amorphous InGaZnO4 (cooled at 3 K/ps), O atom (neighbours Ga at 1.83 Å (which has 4 O), In at 2.15 Å (3 O), In at 2.21 Å (6 O); 3.85 Å from the defect) at an O vacancy holding one H (charge -1; as H on metal; the missing O was bonded to 1 Ga and 3 Zn; nearest metals Zn at 2.0 Å, Ga at 2.0 Å, In at 2.1 Å, Zn at 2.8 Å and Ga at 2.9 Å) by LAK ΔSCF on r2SCAN geometries (remark: not checked against measurements; a learned potential made the glass; metals trap two of the electrons, and in HSE06 such forms are almost never as stable as charge +1; without the cell's charged background, about 0.2 eV higher per unit of positive charge) → oxygen 1s core-level binding energy minus its mean value in the film without defects -0.48 eV